1. sodium hexafluorophosphate (space group Ia-3): r2SCAN0 calculated band gap 11.44 eV
2. CuBa2TeO6 (space group C2/m): r²SCAN calculated band gap 1.05 eV
3. Li3AlP2 (space group Ibam): DD-r2SCANH calculated band gap 2.87 eV; vs lab value: Li3AlP2 (orthorhombic, Cmce): band gap 2.75 eV (approximate value)
4. Lu2BaF8 (space group C2/m): DD-r2SCANH with spin-orbit coupling calculated band gap 12.31 eV
5. HfPb2F8 (space group Pnma): HSE06 calculated band gap 6.99 eV
6. Cr2FeCl6 (space group Pnnm): r2SCAN+U+rVV10 calculated band gap 1.45 eV
7. ordered In0.2Al0.8P (space group I-4): HSE06 calculated band gap 2.36 eV
8. CuMgP (space group Pnma): HSE06 calculated band gap 0.49 eV
9. AuPtBaCs (space group F-43m): r2SCANh calculated band gap 0.29 eV
10. TaHfSrTlO6 (space group F-43m): DD-r2SCANH with spin-orbit coupling calculated band gap 3.34 eV
11. MgCu2SiTe4 (space group P-42m): HSEsol calculated band gap 0.47 eV
12. NaBF4 (space group P6222): r²SCAN calculated band gap 8.83 eV